| formula | symmetry | case | functional | remark | result |
|---|---|---|---|---|---|
| Co | Fm-3m | (111) surface, 14.2 Å film | RPBE | - | DOS within ~0.2 eV of E_F 1.097 states/eV per atom; spin polarisation in the vicinity of the Fermi level -71.68 %; largest local spin magnetic moment μ_spin 1.812 Bohr magnetons |
| (11-20)-oriented L11 PtCu surface | - | 8.2 Å thin film | GGA-PBE | doubtful: the k-mesh, or the interpolation on it, may be too coarse | DOS within ~0.2 eV of E_F 0.849 states/eV per atom |
| (010)-oriented Hf1 Nb1 O4 surface | Pmmn | 5.4 Å thin film | GGA-PBE | - | DOS within ~0.2 eV of E_F 0.339 states/eV per atom |
| (110)-oriented C3 Nb1 Ta1 Ti1 surface | I4mm | 8.9 Å thin film | GGA-PBEsol | - | DOS within ~0.2 eV of E_F 0.257 states/eV per atom |
| (001)-oriented orthorhombic iridium monosilicide surface | - | 6.3 Å thin film | GGA-PBEsol | - | DOS within ~0.2 eV of E_F 0.475 states/eV per atom |
| As2 Cu1 Gd1 | P4/nmm | - | r²SCAN | - | DOS within ~0.2 eV of E_F 0.221 states/eV per atom; largest local spin magnetic moment μ_spin 7.023 Bohr magnetons |
| MnPtSb | F-43m | (110) surface, 6.6 Å film | GGA-PBEsol | doubtful | DOS within ~0.2 eV of E_F 0.344 states/eV per atom; spin polarisation in the vicinity of the Fermi level 36.36 % |
| (110)-oriented Ni1 Pt1 V1 surface | Pmmm | 4.3 Å thin film | GGA-PBEsol | - | DOS within ~0.2 eV of E_F 0.787 states/eV per atom |
| niobium(IV) carbide | - | film with its surfaces parallel to the (001) planes, around 9 angstroms thick, outermost niobium swapped out for indium | GGA-PBE | - | DOS within ~0.2 eV of E_F 0.309 states/eV per atom |
| (10-10)-oriented Al4 Li5 surface | P-3m1 | 11.5 Å thin film | GGA-PBE | - | DOS within ~0.2 eV of E_F 0.287 states/eV per atom |
| tantalum disilicide | - | film with its surfaces parallel to the (0001) planes, around 9 angstroms thick, outermost tantalum swapped out for zirconium | GGA-PBE | - | DOS within ~0.2 eV of E_F 0.586 states/eV per atom |
| (100)-oriented Ge1 Si1 Ti1 surface | Fdd2 | 3.7 Å thin film | r²SCAN | - | DOS within ~0.2 eV of E_F 0.534 states/eV per atom |
| Sr | Im-3m | - | AM05 | - | DOS within ~0.2 eV of E_F 0.857 states/eV per atom; average Fermi velocity 3.373 10⁵ m/s |
| (0001)-oriented Ir1 Mn3 surface | P63/mmc | 8.0 Å thin film | DFT-LDA | doubtful | DOS within ~0.2 eV of E_F 1.167 states/eV per atom |
| ReFe3 | - | (0001) film, about 10 Å thick ({0001} on the underlying hexagonal axes), with Os for the outermost Fe | GGA-PBEsol | doubtful | DOS within ~0.2 eV of E_F 1.007 states/eV per atom |
| TiRh | P-6m2 | (11-20) surface, 10.0 Å film | GGA-PBEsol | - | DOS within ~0.2 eV of E_F 1.288 states/eV per atom |
| (100)-oriented As2 Co2 Th1 surface | P4/nmm | 6.2 Å thin film | GGA-PBEsol | - | DOS within ~0.2 eV of E_F 0.946 states/eV per atom; spin polarisation in the vicinity of the Fermi level -2.65 %; largest local spin magnetic moment μ_spin 0.234 Bohr magnetons |
| C1 Si3 | - | film with its surfaces parallel to the (11-20) planes, around 8 angstroms thick, outermost silicon swapped out for tin | GGA-PBEsol | - | DOS within ~0.2 eV of E_F 0.270 states/eV per atom |
| (001)-oriented Au1 Cu5 surface | P2/m | 12.8 Å thin film | GGA-PBEsol | - | DOS within ~0.2 eV of E_F 0.282 states/eV per atom |
| Ni1 Pd1 | P-3m1 | - | GGA-PBE | - | DOS within ~0.2 eV of E_F 1.986 states/eV per atom; average Fermi velocity 1.970 10⁵ m/s; spin polarisation in the vicinity of the Fermi level -75.72 %; largest local spin magnetic moment μ_spin 0.817 Bohr magnetons |
| potassium hexachloromolybdate(IV) | Fm-3m | - | revPBE | - | DOS within ~0.2 eV of E_F 0.572 states/eV per atom; spin polarisation in the vicinity of the Fermi level 100 %; largest local spin magnetic moment μ_spin 1.672 Bohr magnetons |
| CrSi2-type HfSn2 | - | - | GGA-PBEsol | - | DOS within ~0.2 eV of E_F 0.409 states/eV per atom |
| rock-salt LaAs | Fm-3m | (001) surface, 12.4 Å film | PBE+SOC | doubtful | DOS within ~0.2 eV of E_F 0.049 states/eV per atom |
| Cu1 Th2 | - | film with its surfaces parallel to the (101) planes, around 9 angstroms thick, outermost copper swapped out for gold | GGA-PBEsol | - | DOS within ~0.2 eV of E_F 1.305 states/eV per atom |